Hf3Mo2N5 (R-3m) / SCAN / mean density of states in a window of roughly ±0.2 eV centred on E_F: 0.415 states/eV per atom